Calculated properties

With DFT-r2SCAN, we obtain for heavily doped β-Ga2O3 (C2/m) in which Y occupies 1.67% of the Ga positions (N_Y = 6.3×10²⁰ cm⁻³) (periodic array of neutral dopants, site beside 6 O, at the undoped r2SCAN lattice, site symmetry m) (remark: not checked against measurements) a mean bond distance between the yttrium atom and its first neighbours of 2.216 Å, a shortest nearest-neighbour bond length at the yttrium atom of 2.139 Å, a longest first-neighbour distance around the yttrium atom of 2.299 Å, an Y offset from the regular lattice position of 0.17 Å and an average first-shell distance around the replaced atom in the undoped lattice of 1.998 Å.